Q: What does SevenNet-l3i5+D3(BJ) (machine-learned potential) give for Mg₄Se₃S (Pm3̄m) (+2.4% [001]/[110] shear strain)?
A: The energy difference ΔE with respect to the unstrained lattice is 1.423 meV/atom and the shear stress is 0.985 GPa.

Task: estimate the SevenNet-l3i5 (machine-learned potential) result for TaNb5Mo6Al4 (C2) (-1.2% biaxial strain in the (001) plane).
Answer: energy difference ΔE with respect to the unstrained lattice 5.501 meV/atom and average in-plane stress (σxx + σyy)/2 (tensile > 0) -4.509 GPa

Q: What does DFT (PBEsol) give for YCo6Ge6 (P6/mmm) (on the lattice of ScCo6Ge6)?
A: The calculated band-gap energy is 0.0 eV.

Task: estimate the DFT (PBEsol) result for Ta₃W₂ (Fmmm) (-2% uniaxial strain parallel to [100]).
Answer: calculated band-gap energy 0.0 eV